DFT results

rev-vdW-DF2 run on boron atom replacing selenium in a free-standing InSe monolayer (remark: a lower bound, as the guest's own compounds aren't counted; not checked against measurements) finished: E_f(q = 0), In-rich, μ_B = μ(α-B) = 3.37 eV, E_f(q = 0), Se-rich, μ_B = μ(α-B) = 4.26 eV
rev-vdW-DF2//r2SCAN+rVV10 run on NH₂/NH-terminated amorphous Si₃N₄ (4.3 NH₂/nm², 4.3 NH/nm²), reaction NH2* + CF3C2H4SH → C3H4F3S* + NH3, 1.16 nm² cell (remark: not checked against measurements; its edge-sharing tetrahedra may be unusually reactive; one patch of a glass that a learned potential made; the slab has a lower form) finished: ΔEr for forming the adsorbed products from the non-interacting reactants = -0.86 eV, E(separated products) − E(separated reactants) = -0.35 eV, desorption energy of the gaseous by-product = 0.51 eV
LDA run on perovskite CaHfO3, (110) film at 0% biaxial strain, space group P-1, pseudocubic axes a ≤ b (remark: the same calculation in r2SCAN+rVV10 missed its lab check; r2SCAN+rVV10 missed a lab check of how strain shifts anatase's soft mode) finished: soft phonon frequency for polarization along a = 82 cm-1, b-axis soft-mode frequency = 183 cm-1, wavenumber of the soft transverse optical phonon polarised along c = 183 cm-1, soft-mode dielectric strength normalised to the sum over all polar phonons (E ∥ a) = 0.36, fractional soft-mode contribution to ε_ion along b = 0.21, Δε_soft/ε_ion along c = 0.22
B2GP-PLYP-D3(BJ)//ωB97X-D3(BJ) run on ion-pair production in the gas phase (e + ClF₂ → ClF⁺ + F⁻ + e) (remark: not checked against measurements) finished: reaction threshold energy from thermochemistry at 0 K = 9.85 eV